Simulation summary

| crystal | space group | case | method | remark | result |
|---|---|---|---|---|---|
| free-standing (110) film of 3 cation layers cut from zinc blende (F-43m) GaN | - | orientation given in the axes of a 4.5 × 4.5 × 4.5 Å cell, both faces clean | HSE06 on r2SCAN+rVV10 geometries | not checked against measurements | surface energy (mean of both faces) 2.01 J/m²; energy relative to the bulk wurtzite (P63mc) phase 1216.6 meV per cation; energy of the crystal that it was cut from relative to the bulk wurtzite (P63mc) phase 18.1 meV per cation; magnitude of the difference between its faces' vacuum levels 0.00 eV |
| ruthenium monoaluminide (RuAl) | Pm3̄m | (3 -1 1) surface, unreconstructed, vicinal to Al-ended (100), lowest-energy edge termination in PBEsol at midway chemical potentials, whose least coordinated atom is Al with 6 neighbours, stoichiometric | r2SCAN+rVV10 on rescaled PBEsol geometries | not checked against measurements | surface energy (chemical potentials midway between the pure elements' limits) 2.21 J/m² |
| titanium trialuminide (Al₃Ti) | I4/mmm | (101) slab, outer planes as cut: Al/Al/Al/Ti at depths of 0.0/0.9/1.8/2.6 Å, axes: 3.8 × 3.8 × 8.6 Å | RPBE//rev-vdW-DF2 | not checked against measurements | surface energy (at mid-range chemical potentials) 1.60 J/m² |
| a free-standing (100) film of 8 cation layers cut from β (C2/m) Ga2O3 | - | indexed on a 12.2 × 3.0 × 5.8 Å cell, bare | one-shot HSE06 on r2SCAN+rVV10 orbitals and geometries | not checked against measurements | surface energy (mean of both faces) 0.54 J/m²; energy relative to the bulk β (C2/m) phase 74.3 meV per cation |
| m-ZrO₂ (110) slab in vacuum (P21/c, 8 cation layers) | - | 39 Å² surface cell, 3 H₂O added to each of the top and bottom faces | PBEsol on r2SCAN+rVV10 geometries | the same calculation in r2SCAN+rVV10 missed its lab check | surface energy (mean of both faces, relative to the crystal and free H2O at 0 K) -0.35 J/m²; energy change from the bare film (per H2O taken up, negative if favorable) -1.378 eV |
| m-Hf₀.₅Zr₀.₅O₂ (1̄11) slab in vacuum (P21/c, 5 cation layers) | - | cations ordered in alternating Hf and Zr planes, 1 H₂O per surface, in-plane cell area 44 Å² | LDA on r2SCAN+rVV10 geometries | the same calculation in r2SCAN+rVV10 missed its lab check | surface energy (mean of both faces, relative to the crystal and free H2O at 0 K) 0.68 J/m²; energy change from the bare film (per H2O taken up, negative if favorable) -1.818 eV |
| freestanding (100) film of orthorhombic TiO₂ (brookite, space group Pbca) with a thickness of 5 cation layers | - | orientation given in the axes of a 9.2 × 5.4 × 5.1 Å cell, both faces clean | HSE06 on r2SCAN+rVV10 geometries | not checked against measurements | surface energy (mean of both faces) 1.02 J/m²; magnitude of the difference between its faces' vacuum levels 0.16 eV |
| RhSi | Pnma | (111) surface, outer planes as cut: Rh/Rh/Si/Rh at depths of 0.0/0.2/1.1/1.2 Å, axes: 5.6 × 3.1 × 6.4 Å | optB88-vdW//rev-vdW-DF2 | not checked against measurements | surface energy (at mid-range chemical potentials) 2.05 J/m² |
| slab model of the tetragonal HfO₂ (110) surface (P42/nmc, free-standing, 6 cation layers) | - | hkl for a 3.6 × 3.6 × 5.2 Å cell, ε_biax = -3%, bare | PBEsol on r2SCAN+rVV10 geometries | not checked against measurements; it may have no barrier to the lower form; only metastable | surface energy (mean of both faces, relative to the equally strained crystal) 1.70 J/m²; energy relative to the bulk monoclinic (P21/c) phase without strain 657.4 meV per cation; magnitude of the difference between its faces' vacuum levels 0.00 eV |
| WSi2 | - | (2 1 -1) surface, C11b structure, unreconstructed, vicinal to (110), third lowest-energy edge termination in PBEsol at midway chemical potentials, whose least coordinated atom is W with 5 neighbours, with 1 fewer Si atom per period than the crystal and its terraces would have | DFT (PBEsol) | not checked against measurements | surface energy (chemical potentials midway between the pure elements' limits) 3.48 J/m² |
| niobium trialuminide (NbAl₃) | I4/mmm | (213) slab, outer planes as cut: Nb/Al/Al/Al at depths of 0.0/0.4/0.7/1.1 Å, axes: 3.8 × 3.8 × 8.6 Å | r2SCAN+rVV10//rev-vdW-DF2 | not checked against measurements | surface energy (at mid-range chemical potentials) 2.80 J/m² |
| vanadium trialuminide (VAl₃) | I4/mmm | (211) slab, outer planes as cut: Al/V/Al/Al at depths of 0.0/0.4/0.8/1.2 Å, axes: 3.8 × 3.8 × 8.3 Å | optB88-vdW//rev-vdW-DF2 | not checked against measurements | surface energy (at mid-range chemical potentials) 2.06 J/m² |